Within hybrid DFT (HSE06), Al2Ag6Ni3Ir (P3m1, No. 156) is found to have a computed band gap of 0.00 eV.

Within PET-OMat-S+D3(BJ) (machine-learned potential), CH3GeNO (Pnma) (at 6 GPa) is found to have a volume of 9.7 Å³/atom.

Sc4Sn3Ge (Pmm2) was studied in DFT (r2SCAN), where its density of states within about 0.2 eV of the Fermi level equals 0.538 states/eV per atom.

C31H19N3 (Cc, No. 9) (at a pressure of 4.5 GPa) was studied in DFT (LDA), where its computed band gap equals 1.94 eV.

Within SCAN, WRu2Zn (Fm-3m) is found to have a volume of 13.9 Å³/atom.

Hg4CdZnSe2Te4 (C2, No. 5) was studied in DFT (r2SCAN) (remark: doubtful), where its hole mass (harmonic mean over directions) equals 1.236 m_e.

AgCu7 (P-6m2) (at 12 GPa) was studied in DFT-PBEsol, where its density of states within about 0.2 eV of the Fermi level equals 0.311 states/eV per atom.

In2AuAsS2 (I-4m2, No. 119) was studied in DFT (LDA), where its energy of formation equals -0.29 eV/atom.